## cubic BAs in F-43m, Ba on B's site
r²SCAN results
distance between Ba and its nearest neighbor As in the +1 charge state: 2.57 angstrom
off-center distance of the Ba dopant, charge state +1: 0.90 angstrom
distance between Ba and its nearest neighbor As in the 0 charge state: 2.61 angstrom
off-center distance of the Ba dopant, charge state 0: 0.92 angstrom
distance between Ba and its nearest neighbor As in the -1 charge state: 2.67 angstrom
off-center distance of the Ba dopant, charge state -1: 0.91 angstrom